Calculations on CsLaSiS4 [P212121] with HSEsol yield a formation energy of -1.68 eV per atom.